First-principles data

Task: estimate the PBEsol result for a neutral vacancy on the selenium sublattice (site 3 of 3) in ordered PbS0.25Se0.75 (No. 11) (relative to the pure elements, supercell of 32 atoms).
Answer: E_f 2.20 eV